Computed values

DFT-PBEsol run on ordered Ta₀.₅Nb₀.₅P (Imm2, no. 44) finished: bulk modulus B0 = 211 GPa
MACE-MPA-0 (machine-learned potential) run on As₂GaIn₄P₃ (R3m, no. 160) finished: bulk modulus B0 = 60 GPa
DFT-PBEsol run on KAuO2 (P21/c) finished: bulk modulus B0 = 62 GPa
rigid-ion Morse (force field) run on ZrSnGeSiO8 (I-4) finished: bulk modulus B0 = 217 GPa
GFN1-xTB (tight binding) run on Ge₆Si₅Sn (Pm, no. 6) finished: bulk modulus B0 = 74 GPa
PET-OMAD-S (machine-learned potential) run on Mg3HgZn4S8 (R3m) finished: bulk modulus B0 = 65 GPa
DFT-PBEsol run on ordered In₀.₄Ga₀.₆As (C2, no. 5) finished: bulk modulus B0 = 57 GPa
PET-OMat-S (machine-learned potential) run on AgAl₅ (P2/m, no. 10) finished: bulk modulus B0 = 81 GPa
PET-OMat-S+D3(BJ) (machine-learned potential) run on AlAsGaIn₃P₄ (Cm, no. 8) finished: bulk modulus B0 = 69 GPa
PET-MAD-S 1.6 (machine-learned potential) run on ordered PdGe₀.₂₅Si₀.₇₅ (Pm, no. 6) finished: bulk modulus B0 = 140 GPa
DFT-r2SCAN run on CdMg₂O₄Zn (P3m1, no. 156) finished: bulk modulus B0 = 123 GPa
PET-OMat-S (machine-learned potential) run on As₂CuMn₃ (P4mm, no. 99) finished: bulk modulus B0 = 127 GPa